BiIn3Te6, neutral Te vacancy (site 4 of 6) in a sheet, 40-atom cell, from the pure elements by DFT-LDA (remark: doubtful: it includes the strain energy of another functional's geometry) → formation energy 1.20 eV